Simulation summary

PBEsol run on cubic Sr4Ga6O12S [I-43m, No. 217], +2.25% biaxial strain parallel to (001) finished: mean atomic volume = 18.7 Å³/atom